We ran r2SCAN on HSE06 geometries on a nearest-neighbor Ga_Hf–Hᵢ pair in HfZrO₄ (hafnium zirconate) (space group #7) (polar orthorhombic phase, Hf and Zr in alternate (001) planes, charge -1, spin 1/2, about C1 symmetry, nucleus: O with 1 Hf at 1.98 Å and 1 Zr at 2.04 Å, 2.47 Å from the atom with the most spin) (remark: this charge is never the stable one) and found that its quadrupole coupling eQVzz/h of ¹⁷O is 1.20 MHz and its net spin on the atom (in its Voronoi cell) is 0.043 electrons.

We ran r2SCAN on HSE06 geometries on Rh_In in bixbyite indium sesquioxide (charge +1, spin 1/2, on the In site with 6 O at a mean 2.18 Å, about Ci symmetry, nucleus: O with 4 In at 2.11 to 2.24 Å, 4.06 Å from the atom with the most spin, mean of 2 alike) and found that its quadrupole coupling eQVzz/h of ¹⁷O is -1.61 MHz and its net spin on the atom (in its Voronoi cell) is 0.018 electrons.

When a single S adatom on Al(111) is calculated with PBEsol (remark: the same calculation in r2SCAN+rVV10 missed its lab check on barriers), the hopping diffusion barrier in the easiest direction is 0.479 eV.

When a Zn atom (bonded to 4 O at 1.90 to 2.02 Å) in amorphous GaZnO_x (Ga/Zn = 1/5) (pristine, quenched model 6) is calculated with LAK on r2SCAN geometries (remark: such values missed their lab check; a learned potential made the glass), the quadrupole coupling C_Q of ⁶⁷Zn is 18.4 MHz.

We ran CCSD(T)//ωB97X-D3(BJ) on WO(OH)₂Cl₂ + H₂O → WO(OH)₃Cl + HCl (gas-phase protonolysis) (remark: the same calculation in ωB97M-V missed its lab check on activation energies; the saddle lies below the separated products; its basis overbinds saddles with such heavy atoms, so the barrier is probably too low) and found that its activation enthalpy at 298 K (from separated reactants, singlet path) is 1.8 kJ/mol.

We ran r2SCAN with semicore states on an O atom (bonded to 1 In and 3 Zn at 1.93 to 2.23 Å) in amorphous InZnO_x (In/Zn = 1/2) (pristine, quenched model 4) (remark: such values missed their lab check; a learned potential made the glass) and found that its quadrupole coupling C_Q of ¹⁷O is 2.60 MHz.

When an In atom (bonded to 6 O; 3.91 Å from the defect) at two interstitial H from a split H2 (charge 0; as one H on metal and a hydroxyl; the metals nearest to either H are Zn at 1.6 Å, Zn at 1.9 Å, Ga at 2.3 Å, Zn at 2.5 Å and In at 2.7 Å) in In-Ga-Zn oxide (amorphous, 3:1:2 metal atomic ratio) is calculated with HSE06 on r2SCAN geometries (remark: such values missed their lab check, which had only other elements; a learned potential made the glass; includes a lasting rearrangement of the glass), the quadrupole coupling C_Q of ¹¹⁵In is 186 MHz.

When self-trapped holes (a peroxide at charge +2) in amorphous In-Ga-Zn oxide (In:Ga:Zn = 2:3:1) (on atoms no more than a few Å from an O site at the VB top that originally had 1.86 Å Ga–O, 1.88 Å Zn–O and 2.06 Å In–O bonds) is calculated with r2SCAN (remark: a learned potential made the glass; not checked against measurements, and a related check on crystals missed; one site in one model; the holes would rather be in the valence band), the transition level below conduction band (+2/0) is 1.59 eV and the transition level above valence band (+2/0) is -0.05 eV.

When an O atom (bonded to 1 In and 3 Zn; 3.34 Å from the defect) at interstitial H (charge -1; as a hydroxyl; nearest metals In at 2.2 Å, Zn at 2.3 Å, Zn at 2.3 Å, Zn at 2.5 Å and Zn at 2.8 Å) in amorphous InZnO_x (In/Zn = 1/1) is calculated with HSE06 on r2SCAN geometries (remark: such values missed their lab check; a learned potential made the glass; it may ionize in a larger cell; metals trap two of the electrons, and in HSE06 such forms are almost never as stable as charge +1), the quadrupole coupling C_Q of ¹⁷O is 2.84 MHz.

When a single W adatom on α-cristobalite SiO2(101) with 2.4 OSiMe3 and 2.4 OH per nm² (unreacted with the surface) is calculated with rev-vdW-DF2 (remark: the same calculation in r2SCAN+rVV10 missed its lab check; may include a change of the surface itself; an atom lies within the surface; rests on an intact structure that is metastable against reacting with the surface), the binding energy against the free atom (positive if bound) is 0.48 eV.

We ran HSE06 (relaxed in HSE06) on the O-site Cl dopant in amorphous InGaZnO (In/Ga/Zn = 4/2/3) (at an O site with original In–O bond lengths of 2.07, 2.10 and 2.17 Å) (remark: a learned potential made the glass; not checked against measurements; one site in one model) and found that its Fermi level, counted upwards from the conduction band minimum, at which the ion takes two electrons and parts into a neutral O vacancy and a distant ion (charge +1) is 0.70 eV.

We ran rev-vdW-DF2 on the reaction Mo((CH3)3CN)2(N(CH3)2)2* → Mo((CH3)3CN)(N(CH3)2)2* + (CH3)3CN* on Mo(321) precovered with 1.8 (CH3)3CN per nm² (A = 1.67 nm²) (remark: this method missed its lab check on clean surfaces' barriers; it may split as it lands) and found that its activation barrier from the adsorbed reactant is 0.63 eV.